Simulation summary

| Formula | Space group | System | Theory | Result |
|---|---|---|---|---|
| cubic VSrO3 | Pm-3m | AFM, alternating (110) planes | DFT-PBE | volumetric mass density 5.396 g cm⁻³; mean NN distance 2.088 Å |
| TaSnS2Se2 | P3m1 | - | PBE+D3(BJ) | volumetric mass density 6.709 g cm⁻³; mean NN distance 2.583 Å; lattice parameter along the a axis 3.500 Å; c 12.18 Å; mean distance d_avg of the 6 nearest atoms from the Ta site 2.563 Å |